Simulation summary

r2SCAN on HSE06 geometries gives Sn on Ga's site next to a vacancy of As in zinc-blende GaAs (space group F-43m) (charge +1, spin 1/2, about Cs symmetry, nucleus: As with 4 Ga at 2.44 to 2.48 Å, 2.48 Å from the atom with the most spin, mean of 2 alike) (remark: this charge is never the stable one; the isotropic part lacks core polarization; in a test radical the isotropic part was over 25% off the all-electron value) a ⁷⁵As isotropic hyperfine coupling constant a_iso of 121 MHz and an axial component T of the As-75 hyperfine tensor (A∥ = a_iso + 2T) of 17.2 MHz.